Simulation summary

interstitial H near the interface of SiO2 on Si(001) under 1.5% biaxial tension, depth of 5.5 Å in amorphous SiO2 from interface 1, 1 O neighbor(s) in charge state +1, 1 Si neighbor(s) in charge state -1; HISS (remark: one site in one model; shallow levels aren't counted); stable charge with the Fermi level at the VBM of Si 1 e; stable charge with the Fermi level at the CBM of Si -1 e
Si dangling bond back-bonded to two Si atoms and one O atom near the interface of a Si(001)/SiO2/La-doped HfO2 stack, top interface SiO2/Si(001), no. 1, 0.5 Å on the Si side; TASK (remark: one site in one model; shallow levels aren't counted); stable charge with the Fermi level at the VBM of Si 0.00 e; stable charge with the Fermi level at the CBM of Si -1 e
H interstitial close to the Si(111)/Si3N4 interface, depth of 3.3 Å in amorphous Si3N4 from interface 1, 1 N neighbor(s) in charge state +1, 1 Si neighbor(s) in charge state -1; HISS (remark: one site in one model; shallow levels aren't counted); stable charge with the Fermi level at the VBM of Si 1 e; stable charge with the Fermi level at the CBM of Si -1 e